DFT results

bilayer of one GaSe-type AlSe layer on one polar α-In2Se3-type Ga2Se3 layer, 1×1 on 1×1 cells, the polar layer strained to fit, as the polar layer's dipole switches from away from GaSe-type AlSe to toward it by rev-vdW-DF2 with spin-orbit coupling (remark: not checked against measurements) => change in the mean electrostatic potential at GaSe-type AlSe's atoms relative to the polar layer's 1.032 V